Calculated properties

Task: estimate the r²SCAN result for GaAl2P2As (I-4m2, No. 119) (+4.5% [110] uniaxial strain) (remark: without LO-TO splitting).
Answer: highest zone-center phonon frequency 436 cm⁻¹

Q: What does PBEsol give for LiCu3 intermetallic (Pm-3m, No. 221) (remark: without LO-TO splitting)?
A: The highest zone-center phonon frequency is 436 cm⁻¹.

Q: What does PBEsol give for In5Ga2P3Bi4 (R3m, No. 160) (remark: without LO-TO splitting)?
A: The highest zone-center phonon frequency is 303 cm⁻¹.

Q: What does PET-OMat-S (machine-learned potential) give for BaMgCu2 (R-3m) (remark: without LO-TO splitting)?
A: The highest zone-center phonon frequency is 274 cm⁻¹.

Task: estimate the PET-MAD-S 1.6 (machine-learned potential) result for bismuth oxytelluride (I4/mmm, No. 139) (+2% [001] uniaxial strain) (remark: without LO-TO splitting).
Answer: highest zone-center phonon frequency 397 cm⁻¹

Task: estimate the r²SCAN result for Y2SiMoO8 (I-4, No. 82) (remark: without LO-TO splitting).
Answer: highest zone-center phonon frequency 896 cm⁻¹

Q: What does r²SCAN give for L12 Ni3Fe (Pm-3m, No. 221) (biaxially strained by -1.2% in the (001) plane) (remark: without LO-TO splitting)?
A: The highest zone-center phonon frequency is 302 cm⁻¹.

Q: What does N12 give for MgTiIrIn intermetallic (F-43m, No. 216) (remark: without LO-TO splitting)?
A: The highest zone-center phonon frequency is 306 cm⁻¹.

Task: estimate the PBEsol result for Sc3RhIn2 (P4/mmm) (remark: without LO-TO splitting).
Answer: highest zone-center phonon frequency 259 cm⁻¹

Task: estimate the GFN1-xTB (tight binding) result for ordered Ge1.5Si1.5C (Pmm2, No. 25) (remark: without LO-TO splitting).
Answer: highest zone-center phonon frequency 511 cm⁻¹

Q: What does MACE-MPA-0 (machine-learned potential) give for Sr2FeCuO6 (strontium iron copper oxide) (R-3, No. 148) (in the Sr2FeAuO6 lattice) (remark: without LO-TO splitting)?
A: The highest zone-center phonon frequency is 392 cm⁻¹.

Task: estimate the r²SCAN result for PtPdIn intermetallic (C2/m, No. 12) (shear strain of +5.4% between the [010] and [001] directions) (remark: without LO-TO splitting).
Answer: highest zone-center phonon frequency 189 cm⁻¹